{"formula": "second intermediate (INT2) in Si-N bond cleavage by OH⁻(aq) in silicon nitride represented by the cluster Si(OH)3-NHSiF3", "case": "3 further explicit waters, etchant at 1 mol/L, associative path; at this point: adduct", "xc": "ωB97M-V/SMD//B3LYP-D4", "WBI of the Si–N bond to the leaving group": 0.35, "partial charge on the central Si from IAO population analysis [e]": 1.87, "IAO-derived partial atomic charge on the N being displaced [e]": -1.03}
{"formula": "the first intermediate in the aqueous cleavage of the Si-N bond of Si(NHSiH3)F2-NHSiH3 (a cluster model of silicon nitride) by acid hydrolysis with H3O⁺", "case": "3 further explicit waters, etchant at 1 mol/L, associative path; at this point: adduct", "xc": "ωB97M-V/SMD//B3LYP-D4", "WBI of the Si–N bond to the leaving group": 0.52, "partial charge on the central Si from IAO population analysis [e]": 1.91, "IAO-derived partial atomic charge on the N being displaced [e]": -0.95, "Wiberg bond order of the new Si–O bond": 0.59}
{"formula": "the fifth intermediate in the aqueous cleavage of the Si-N bond of Si(NH2)(OH)2-NH2 (a cluster model of silicon nitride) by OH⁻", "case": "3 further explicit waters, etchant at 1 mol/L, associative path; at this point: adduct", "xc": "ωB97M-V/SMD//B3LYP-D4", "WBI of the Si–N bond to the leaving group": 0.33, "partial charge on the central Si from IAO population analysis [e]": 1.77, "IAO-derived partial atomic charge on the N being displaced [e]": -0.77}
{"formula": "fourth transition state in the aqueous cleavage of the Si-N bond of Si(OH)3-NHSiH3 (a cluster model of silicon nitride) by water (helped by NH3)", "case": "3 further explicit waters, etchant at 1 mol/L, associative path; at this point: Si-N breaks", "xc": "ωB97M-V/SMD//B3LYP-D4", "WBI of the Si–N bond to the leaving group": 0.23, "partial charge on the central Si from IAO population analysis [e]": 1.87, "IAO-derived partial atomic charge on the N being displaced [e]": -0.96}
{"formula": "the second transition state in the aqueous cleavage of the Si-N bond of Si(OH)3-NH2 (a cluster model of silicon nitride) by water", "case": "3 further explicit waters, in pure water, associative path; at this point: Si-N breaks", "xc": "ωB97M-V/SMD//B3LYP-D4", "WBI of the Si–N bond to the leaving group": 0.19, "partial charge on the central Si from IAO population analysis [e]": 1.90, "IAO-derived partial atomic charge on the N being displaced [e]": -0.81}
{"formula": "first transition state in the aqueous cleavage of the Si-N bond of Si(NH2)2F-NHSiH3 (a cluster model of silicon nitride) by acetic acid", "case": "3 further explicit waters, etchant at 1 mol/L, associative path; at this point: Si-O forms", "xc": "ωB97M-V/SMD//B3LYP-D4", "WBI of the Si–N bond to the leaving group": 0.81, "partial charge on the central Si from IAO population analysis [e]": 1.85, "IAO-derived partial atomic charge on the N being displaced [e]": -1.20, "Wiberg bond order (WBO) of the forming silicon–oxygen bond": 0.17}
{"formula": "second activated complex in the rupture of the Si–N bond of Si(NH2)3–N(SiH3)2 (a cluster mimicking silicon nitride) by H2F3⁻ in aqueous medium", "case": "3 further explicit waters, etchant at 1 mol/L, associative path; at this point: H transfer", "xc": "ωB97M-V/SMD//B3LYP-D4", "WBI of the Si–N bond to the leaving group": 0.58, "partial charge on the central Si from IAO population analysis [e]": 1.74, "IAO-derived partial atomic charge on the N being displaced [e]": -1.22}
{"formula": "second activated complex in the rupture of the Si–N bond of Si(NHSiH3)3–NH2 (a cluster mimicking silicon nitride) by NH2O⁻ in aqueous medium", "case": "3 further explicit waters, etchant at 1 mol/L, associative path; at this point: H transfer", "xc": "ωB97M-V/SMD//B3LYP-D4", "WBI of the Si–N bond to the leaving group": 0.52, "partial charge on the central Si from IAO population analysis [e]": 1.69, "IAO-derived partial atomic charge on the N being displaced [e]": -0.88}
{"formula": "fifth intermediate in the aqueous cleavage of the Si-N bond of Si(NH2)2F-NHSiH3 (a cluster model of silicon nitride) by water", "case": "4 further explicit waters, in pure water, associative path; at this point: adduct", "xc": "ωB97M-V/SMD//B3LYP-D4", "WBI of the Si–N bond to the leaving group": 0.39, "partial charge on the central Si from IAO population analysis [e]": 1.80, "IAO-derived partial atomic charge on the N being displaced [e]": -0.93, "Wiberg bond order of the new Si–O bond": 0.92}
{"formula": "the fourth transition state in the aqueous cleavage of the Si-N bond of Si(NH2)3-NHSiF3 (a cluster model of silicon nitride) by H3PO4", "case": "3 further explicit waters, etchant at 1 mol/L, associative path; at this point: Si-N breaks", "xc": "ωB97M-V/SMD//B3LYP-D4", "WBI of the Si–N bond to the leaving group": 0.17, "partial charge on the central Si from IAO population analysis [e]": 1.78, "IAO-derived partial atomic charge on the N being displaced [e]": -1.03}
{"formula": "second transition structure in the reaction where H2SO4 cleaves the Si–N bond of SiF3–N(SiH3)2 (a molecular model of silicon nitride) in water", "case": "3 further explicit waters, etchant at 1 mol/L, its parts already together, associative path; at this point: H transfer", "xc": "ωB97M-V/SMD//B3LYP-D4", "WBI of the Si–N bond to the leaving group": 0.63, "partial charge on the central Si from IAO population analysis [e]": 1.99, "IAO-derived partial atomic charge on the N being displaced [e]": -1.23}
{"formula": "second transition state in the aqueous cleavage of the Si-N bond of Si(OSiH3)3-NHSiH3 (a cluster model of silicon oxynitride) by HF", "case": "3 further explicit waters, etchant at 1 mol/L, associative path; at this point: H transfer", "xc": "ωB97M-V/SMD//B3LYP-D4", "WBI of the Si–N bond to the leaving group": 0.64, "partial charge on the central Si from IAO population analysis [e]": 1.86, "IAO-derived partial atomic charge on the N being displaced [e]": -1.08}